{"formula": "AlGa4PAs4", "sg": "R3m", "case": "-2.25% biaxial strain in (0001), no Poisson relaxation", "xc": "HSE06", "remark": "without LO-TO splitting", "top zone-centre optical mode [1/cm]": 457}
{"formula": "ZnCa2O3", "sg": "P21/m", "xc": "rigid-ion Morse (force field)", "remark": "without LO-TO splitting", "top zone-centre optical mode [1/cm]": 629}
{"formula": "Be3Zn2Se2Te3", "sg": "R3m", "xc": "PET-OMat-S (machine-learned potential)", "second-order elastic constant C44 [GPa]": 28.21, "Hill-averaged Poisson ratio": 0.256, "aggregate compressional wave velocity VP [km s⁻¹]": 4.404, "aggregate shear-wave velocity VS [km s⁻¹]": 2.521, "ΘD (elastic) [K]": 292.5}
{"formula": "W3Mo2Ta", "sg": "P4/mmm", "xc": "vdW-DF2", "atomic volume [Å^3/atom]": 17.3}
{"formula": "Pt2GeSi", "sg": "Cm", "xc": "WC", "formation energy per atom [eV/atom]": -0.48}
{"formula": "Au4K4SeS3", "sg": "Pm", "xc": "r²SCAN+SOC", "formation energy per atom [eV/atom]": -0.86}
{"formula": "Hf3Zr2S6Se4", "sg": "P3m1", "xc": "r²SCAN+rVV10", "directional harmonic mean hole mass ⟨1/mh*⟩⁻¹ [m_0]": 0.284}
{"formula": "YbNi2Si2", "sg": "I4/mmm", "case": "+1.5% biaxial strain in the (100) plane", "xc": "PBEsol", "strain energy per atom [meV atom⁻¹]": 4.419, "mean in-plane stress (negative in compression) [GPa]": 3.262}